DFT results

ensemble Monte Carlo (on r2SCAN's valleys corrected by HSE06) gives InGaP2 in Pmn21 (bands: hse06, direction: fastest, kelvin: 300, field: 20, length: 50) an average electron velocity over the first 50 nm at 20 kV/cm of 1.20 10⁷ cm/s and a MC-simulated electron mobility μn along the applied field of 1400 cm²/(V s). ensemble Monte Carlo (on r2SCAN's valleys corrected by HSE06) gives CuIn5Se8 in P-42m (bands: hse06, direction: fastest, kelvin: 300, field: 20, length: 50) an average electron velocity over the first 50 nm at 20 kV/cm of 1.21 10⁷ cm/s and a MC-simulated electron mobility μn along the applied field of 1000 cm²/(V s).